Computed values

formula & symmetry & case & method & result \\
\hline
Zr2V2C3N & R-3m & on the lattice of Ti2V2C3N & HSE & density of states within about 0.2 eV of the Fermi energy 0.279 states/eV per atom; G_VRH 233.8 GPa; aggregate Young's modulus Y (VRH) 605.1 GPa; elastic stiffness coefficient c11 775.1 GPa; elastic stiffness coefficient c12 250.8 GPa; elastic stiffness coefficient c13 422.6 GPa \\
orthorhombic Pd3Ir3ScY5 & Imm2, orthorhombic & - & EV93 & density of states within about 0.4 eV of the Fermi energy 0.506 states/eV per atom \\